Calculated properties

r2SCAN on HSE06 geometries run on 4H-SiC (P63mc), B on C's site next to interstitial F, 4H polytype, charge -1, spin 1/2, on the quasi-cubic site of C, about Cs symmetry (remark: this charge is never the stable one) finished: integrated spin density summed over all B sites = 0.41 electrons, integrated spin density summed over all C sites = 0.24 electrons, integrated spin density summed over all F sites = 0.10 electrons, integrated spin density summed over all Si sites = 0.25 electrons
PBEsol on HSE06 geometries run on h-BN (P63/mmc), N on B's site next to interstitial H, at the measured lattice, charge 0, spin 1/2, about Cs symmetry finished: integrated spin density summed over all B sites = 0.18 electrons, integrated spin density summed over all H sites = 0.01 electrons, integrated spin density summed over all N sites = 0.80 electrons